Simulation summary

Formula & Space group & Case & Functional & Remark & Result \\
\hline
hexagonal Ru-Ir compound Ru₅Ir & P6̄m2, no. 187 & +1.6% uniaxial strain along [1-100] & DFT-PBEsol & - & E_strained − E_unstrained 5.216 meV per atom; σ_uniaxial (tensile > 0) 8.284 GPa \\
CdInAlO4 & R3m & -0.5% uniaxial strain along [0001] & DFT-PBEsol & - & E_strained − E_unstrained 0.198 meV per atom; σ_uniaxial (tensile > 0) -0.963 GPa \\
NiSi2 & Fm-3m & +3% biaxial strain in the (111) plane & GFN1-xTB (tight binding) & - & E_strained − E_unstrained 9.526 meV per atom; average in-plane stress (σxx + σyy)/2 (tensile > 0) 3.127 GPa \\
δ′-dititanium nitride & I4₁/amd, no. 141 & +3% biaxial strain in the (001) plane, other dimensions held & PET-OMat-S (machine-learned potential) & - & E_strained − E_unstrained 31.70 meV per atom; average in-plane stress (σxx + σyy)/2 (tensile > 0) 12.09 GPa \\
laitakarite (Bi₄Se₃) & R3̄m, no. 166 & +1% biaxial strain in the (11-20) plane & PET-OMat-S+D3(BJ) (machine-learned potential) & - & E_strained − E_unstrained 1.102 meV per atom; average in-plane stress (σxx + σyy)/2 (tensile > 0) 0.593 GPa \\
rhombohedral titanium carbide Ti₈C₅ & R3̄m, no. 166 & -2.25% biaxial strain in the (0001) plane & MACE-MPA-0 (machine-learned potential) & - & E_strained − E_unstrained 16.24 meV per atom; average in-plane stress (σxx + σyy)/2 (tensile > 0) -9.599 GPa \\
trigonal CsO₇Pb₂RbSn₂ & P3, no. 143 & +2% uniaxial strain along [1-100] & DFT-PBEsol & doubtful: the cells may differ in a second way, such as a distortion that only some of them made, so their differences needn't come from the stated change & E_strained − E_unstrained -0.074 meV per atom; σ_uniaxial (tensile > 0) 0.870 GPa \\
defect chalcopyrite zinc indium telluride & - & -0.8% biaxial strain in the (001) plane & PET-MAD-S 1.6 (machine-learned potential) & - & E_strained − E_unstrained 0.596 meV per atom; average in-plane stress (σxx + σyy)/2 (tensile > 0) -0.354 GPa \\
rhombohedral Ge₅Si₃ & R3m, no. 160 & +3% biaxial strain in the (0001) plane & GFN1-xTB (tight binding) & - & E_strained − E_unstrained 18.30 meV per atom; average in-plane stress (σxx + σyy)/2 (tensile > 0) 3.904 GPa \\
tetragonal zirconia (ZrO₂) & P4₂/nmc, no. 137 & +3% biaxial strain in the (001) plane, other dimensions held & PET-MAD-S 1.6 (machine-learned potential) & - & E_strained − E_unstrained 34.80 meV per atom; average in-plane stress (σxx + σyy)/2 (tensile > 0) 15.48 GPa \\
trigonal Hf₅S₆Se₄ & P3m1, no. 156 & -2% biaxial strain in the (0001) plane & PBE+D3(BJ) & - & E_strained − E_unstrained 9.653 meV per atom; average in-plane stress (σxx + σyy)/2 (tensile > 0) -3.155 GPa \\
tetragonal lead strontium titanium oxide PbSrTi₂O₆ & P4mm, no. 99 & +3% uniaxial strain along [110], other dimensions held & PET-OMAD-S+D3(BJ) (machine-learned potential) & - & E_strained − E_unstrained 10.11 meV per atom; σ_uniaxial (tensile > 0) 8.899 GPa \\
NiAgCu4Al2 & R3m & -0.8% uniaxial strain along [11-20] & EAM (force field) & - & E_strained − E_unstrained -1.879 meV per atom; σ_uniaxial (tensile > 0) 4.532 GPa \\
monoclinic chromium zirconium molybdenum nitride Cr₄ZrMo₃N₈ & Cm, no. 8 & -3.6% uniaxial strain along [010] & PET-OMat-S (machine-learned potential) & - & E_strained − E_unstrained 14.31 meV per atom; σ_uniaxial (tensile > 0) -13.97 GPa \\
In2GaAlP4 & Cm & -1% biaxial strain in the (001) plane & GFN1-xTB (tight binding) & - & E_strained − E_unstrained 1.681 meV per atom; average in-plane stress (σxx + σyy)/2 (tensile > 0) -1.127 GPa \\
trigonal tungsten molybdenum sulfide WMo₂S₆ & P3m1, no. 156 & +2% uniaxial strain along [11-20], other dimensions held & PET-OMAD-S+D3(BJ) (machine-learned potential) & - & E_strained − E_unstrained 4.884 meV per atom; σ_uniaxial (tensile > 0) 4.786 GPa \\